Computed values

At the RPBE level, In3AlO6 (R-3) (R3 order with 12% unlike pairs) shows a CBM effective mass of 0.20 m0.